RuNiSi4 in P4/mmm, biaxially strained by +1.5% in the (110) plane | GGA-PBEsol | N(E) within ~0.2 eV of EF 0.352 states/eV per atom
Ag2Cu3InSn2 in Pm, +2% uniaxial deformation along [010] | GGA-PBEsol | N(E) within ~0.2 eV of EF 0.316 states/eV per atom